Computed values

Compound & Space group & Functional & Remark & E$_f$ [eV/atom] \\
\hline
In$_3$Ga$_4$P$_2$As$_5$ & Cm & r²SCAN & - & -0.42 \\
Mg$_2$CdZn$_2$Se$_5$ & I-4m2 & r²SCAN & - & -1.06 \\
MnPd$_4$Pt & C2/m & BLYP & not the ground state; doubtful: it includes the strain energy of another functional's geometry & -0.14 \\
IrPdCuGa & F-43m & HSE & doubtful: it includes the strain energy of another functional's geometry & -0.44 \\
Mg$_3$SiO & Imma & HSE & doubtful: it includes the strain energy of another functional's geometry & -1.06 \\
VPd5Cu4 & P4/mmm & LDA & doubtful: it includes the strain energy of another functional's geometry & -0.09 \\
TiV$_5$Pd$_3$ & Fmm2 & HSE & doubtful: it includes the strain energy of another functional's geometry & -0.13 \\
Sr$_2$La$_6$LiMg$_3$ & I4mm & mBEEF & doubtful: it includes the strain energy of another functional's geometry & 0.01 \\